## Cu segregated at the Σ5 (310)[001] symmetric tilt grain boundary in fcc Rh, on the most open Rh site of the GB, 1 solute/0.91 nm²
r2SCAN results
remark: this method missed its lab check
segregation energy ΔE_seg from a bulk Rh substitutional site (negative if bound): -0.10 eV